DFT results

an O dangling bond (backed by one Si) near the interface of SiO2 on the polar faces of 4H-SiC, 3.3 Å into the amorphous SiO2 from interface 1, the Si face, (0001), of 4H-SiC against SiO2 by HSE06 (remark: one site in one model; this method missed its lab check) => isotropic O-17 hyperfine coupling constant of the atom with the largest spin density, charge state 0 -34.9 MHz
a Ga vacancy with added H near the interface of amorphous SiO2 on amorphous InGaZnO4, 2.6 Å into the amorphous InGaZnO4 from interface 1 by HSE06 (remark: one site in one model; this method missed its lab check) => isotropic O-17 hyperfine coupling constant of the atom with the largest spin density, charge state +3 -41.6 MHz
defect complex of an indium vacancy and an added hydrogen atom near the a-HfO$_2$/a-In$_3$GaZn$_2$O$_8$ heterointerface, 3.2 angstroms inside the In$_3$GaZn$_2$O$_8$ (amorphous) from interface 1 by HSE06 (remark: one site in one model; this method missed its lab check) => isotropic O-17 hyperfine coupling constant of the atom with the largest spin density, charge state -1 -75.6 MHz
an O vacancy with added 2 H near the interface of amorphous Al2O3 on amorphous InGaZn4O7, 0.7 Å into the amorphous Al2O3 from interface 1 by HSE06 (remark: one site in one model; this method missed its lab check) => isotropic O-17 hyperfine coupling constant of the atom with the largest spin density, charge state +1 -47.9 MHz